Calculated properties

Q: What does DFT (r2SCAN) give for neutral Va(Bi) in Pd-Zn-Bi compound Pd6ZnBi (P4/mmm) (supercell of 32 atoms)?
A: The near-Fermi-level density of states (DOS, window half-width ≈ 0.4 eV) is 0.780 states/eV per atom.

Q: What does DFT (r2SCAN) give for Ag substituting for Pt (next to 11 Pt and 1 Rh) in RhPt8 (I4/mmm) (1 in 24) (remark: doubtful: the average over energy may be far from the value at the Fermi level itself, and can even change the other way)?
A: The near-Fermi-level density of states (DOS, window half-width ≈ 0.4 eV) is 1.472 states/eV per atom.

Q: What does optB86b-vdW give for Ru(Rh) in Mg-Rh-Ag compound Mg5RhAg (P4/mmm) (substitution level 1/4)?
A: The near-Fermi-level density of states (DOS, window half-width ≈ 0.4 eV) is 0.408 states/eV per atom.

Q: What does DFT (r2SCAN) give for Ta(Np) (next to 4 O and 2 S) in Np4SO3 (Pm-3m) (with 6.25% tantalum) (remark: doubtful)?
A: The near-Fermi-level density of states (DOS, window half-width ≈ 0.4 eV) is 0.779 states/eV per atom and the spin polarization near EF is 41.54 %.

Q: What does DFT (PBEsol) give for Au(Ag) (next to 8 Ag and 4 Sn) in Ag-Sn compound Ag5Sn2 (P-1) (substitution level 1/20)?
A: The near-Fermi-level density of states (DOS, window half-width ≈ 0.4 eV) is 0.305 states/eV per atom.

Q: What does hybrid DFT (HSE06) give for neutral Va(Ga) (site 4 of 6) in Ga6Al2N7P (P3m1) (supercell of 48 atoms)?
A: The near-Fermi-level density of states (DOS, window half-width ≈ 0.4 eV) is 0.115 states/eV per atom.

Task: estimate the vdW-DF-cx result for HfNb2WC4 (hafnium niobium tungsten carbide) (Cm).
Answer: near-Fermi-level density of states (DOS, window half-width ≈ 0.4 eV) 0.338 states/eV per atom

Q: What does DFT (r2SCAN) give for Ga(Ti) in Ti3Se4 (titanium selenide) (P63/m) (with 8.33% gallium)?
A: The near-Fermi-level density of states (DOS, window half-width ≈ 0.4 eV) is 0.655 states/eV per atom.

Q: What does DFT (PBEsol) give for neutral Va(Nb) (site 2 of 2) in Hf2TaNb3C6 (hafnium tantalum niobium carbide) (P-3m1) (supercell of 48 atoms)?
A: The near-Fermi-level density of states (DOS, window half-width ≈ 0.4 eV) is 0.285 states/eV per atom.

Q: What does DFT (PBEsol) give for Si substituting for Ni in SrLaNiO4 (I4mm) (1 in 5)?
A: The near-Fermi-level density of states (DOS, window half-width ≈ 0.4 eV) is 0.185 states/eV per atom, the spin polarization near EF is 10.04 %, the total spin magnetic moment of the cell is 1.093 μB and the highest spin moment of any atom is 0.215 μB.

Q: What does optB88-vdW give for Sb(Co) in L21 TaCo2Al (substitution level 1/16)?
A: The near-Fermi-level density of states (DOS, window half-width ≈ 0.4 eV) is 0.701 states/eV per atom, the spin polarization near EF is -23.86 %, the total spin magnetic moment of the cell is 12.89 μB and the highest spin moment of any atom is 0.904 μB.

Q: What does WC give for In(Zn) in Mg-Zn-Ga compound Mg5ZnGa2 (P63/mmc) (substitution level 1/6) (remark: doubtful)?
A: The near-Fermi-level density of states (DOS, window half-width ≈ 0.4 eV) is 0.275 states/eV per atom.

Task: estimate the SG4 result for neutral Au(Pd) (site 3 of 3) in Pd-Au compound Pd5Au (C2/m) (supercell of 36 atoms).
Answer: near-Fermi-level density of states (DOS, window half-width ≈ 0.4 eV) 1.555 states/eV per atom

Q: What does DFT (PBEsol) give for the Rh-Pd compound Rh7Pd (Fm-3m)?
A: The near-Fermi-level density of states (DOS, window half-width ≈ 0.4 eV) is 1.511 states/eV per atom.

Task: estimate the DFT (LDA) result for the La-Au-Cu-Ga compound La2Au4CuGa3 (P-4m2).
Answer: near-Fermi-level density of states (DOS, window half-width ≈ 0.4 eV) 0.551 states/eV per atom

Q: What does DFT (PBEsol) give for the Fe-Ni-Co-Pt compound Fe12NiCo2Pt (Pmmm)?
A: The near-Fermi-level density of states (DOS, window half-width ≈ 0.4 eV) is 0.860 states/eV per atom, the spin polarization near EF is -27.44 % and the highest spin moment of any atom is 2.684 μB.

Task: estimate the DFT (LDA) result for Ta(Sc) in full-Heusler ScNi2In (substitution level 1/8).
Answer: near-Fermi-level density of states (DOS, window half-width ≈ 0.4 eV) 0.677 states/eV per atom

Q: What does TASK give for neutral Va(Y) in Mg3Y3PtCuAl (P3) (supercell of 27 atoms)?
A: The near-Fermi-level density of states (DOS, window half-width ≈ 0.4 eV) is 0.615 states/eV per atom.

Task: estimate the DFT (PBEsol) result for Pd(Rh) in Ca-Rh-Ag compound Ca4RhAg3 (R-3m) (substitution level 1/4).
Answer: near-Fermi-level density of states (DOS, window half-width ≈ 0.4 eV) 0.517 states/eV per atom

Q: What does MS1 give for In4Al2N5As (Cm)?
A: The near-Fermi-level density of states (DOS, window half-width ≈ 0.4 eV) is 0.071 states/eV per atom.

Task: estimate the GAM result for Hf substituting for Zr in Zr2Fe3Si (P63/mmc) (25% Hf).
Answer: near-Fermi-level density of states (DOS, window half-width ≈ 0.4 eV) 0.608 states/eV per atom, spin polarization near EF -0.59 %, total spin magnetic moment of the cell 9.105 μB and highest spin moment of any atom 1.947 μB

Q: What does r2SCAN+SOC give for the La-Au-Al compound La2Au7Al3 (P2/m)?
A: The near-Fermi-level density of states (DOS, window half-width ≈ 0.4 eV) is 0.438 states/eV per atom.

Task: estimate the DFT (r2SCAN) result for Rh substituting for Ir in HfMnIr2 (Fm-3m) (1 in 16).
Answer: near-Fermi-level density of states (DOS, window half-width ≈ 0.4 eV) 0.260 states/eV per atom, spin polarization near EF 41.67 %, total spin magnetic moment of the cell 40.05 μB and highest spin moment of any atom 4.156 μB

Q: What does DFT (LDA) give for Hf substituting for Sc in ScCu2Al3 (P6/mmm) (25% Hf) (remark: doubtful: the k-mesh, or the interpolation on it, may be too coarse)?
A: The near-Fermi-level density of states (DOS, window half-width ≈ 0.4 eV) is 0.331 states/eV per atom.

Task: estimate the DFT (PBEsol) result for Na(Rh) in Nb-Rh compound NbRh (P4/mmm) (substitution level 1/16).
Answer: near-Fermi-level density of states (DOS, window half-width ≈ 0.4 eV) 0.822 states/eV per atom

Q: What does DFT (PBEsol) give for neutral Va(Pd) in Ba2Pd6BSb (C2/m) (supercell of 30 atoms)?
A: The near-Fermi-level density of states (DOS, window half-width ≈ 0.4 eV) is 0.491 states/eV per atom.

Q: What does BEEF-vdW give for the Sc-Rh-Co-Pd compound Sc4Rh2CoPd (C2/m)?
A: The near-Fermi-level density of states (DOS, window half-width ≈ 0.4 eV) is 0.604 states/eV per atom.

Task: estimate the MS-B86bl result for a neutral V-on-Nb antisite in NbVGe2Sb2 (P4mm) (24-atom cell).
Answer: near-Fermi-level density of states (DOS, window half-width ≈ 0.4 eV) 0.299 states/eV per atom

Q: What does HISS give for the Pd-Al compound Pd6Al5 (C2/m)?
A: The near-Fermi-level density of states (DOS, window half-width ≈ 0.4 eV) is 0.283 states/eV per atom.

Q: What does r2SCAN+rVV10 give for Ni(Zn) (site 4 of 5) in Sr-Cu-Zn compound Sr2CuZn7 (C222) (substitution level 1/21)?
A: The near-Fermi-level density of states (DOS, window half-width ≈ 0.4 eV) is 0.489 states/eV per atom.

Q: What does DFT (LDA) give for Zr substituting for Hf (site 2 of 2) in Hf3TiN4 (Cmmm) (8.33% Zr)?
A: The near-Fermi-level density of states (DOS, window half-width ≈ 0.4 eV) is 0.379 states/eV per atom.

Q: What does DFT (PBEsol) give for neutral Va(Y) in Mg-Y compound Mg5Y (R32) (supercell of 24 atoms)?
A: The near-Fermi-level density of states (DOS, window half-width ≈ 0.4 eV) is 0.627 states/eV per atom.